{"compound": "a-SiO₂ slab with 4.1 surface OH per nm²", "system": "reaction Mo(cht)(CO)3 → Mo(cht)(CO)2* + CO (Mo(cht)(CO)3 = tricarbonyl(cycloheptatriene)molybdenum) at a full inhibitor layer of butylphosphonic acid (bound by BuPO3H2 + OH* → PC4H10O3* + H2O; 3.4 per nm²), surface cell area 1.45 nm², p = 10 Pa", "method": "transition-state theory on rev-vdW-DF2//r²SCAN+rVV10", "remark": "not checked against measurements; from a constrained structure, not a true saddle; one patch of a glass that a learned potential made; the slab has a lower form; with estimated vibrations", "log k (base 10, k in s⁻¹) for the surface reaction from the adsorbed state at 250 °C": -26.3}